DFT results

Formula  Case  Functional  Remark  Average ionization potential of the two surfaces [eV]  Depth of the conduction band minimum below the vacuum level, averaged over both faces [eV]  Calculated band-gap energy (counting any surface states) [eV]
freestanding (100)-oriented tetragonal HfO$_2$ (P42/nmc) thin film with a thickness of 8 cation layers  3.6 × 3.6 × 5.2 Å cell setting, +3% equibiaxial strain, adsorbate-free  HSE06 on r2SCAN+rVV10 geometries  not checked against measurements; the film left that phase as it relaxed, and what it became depends on the search; the k-mesh can miss a band edge  6.82  1.49  5.3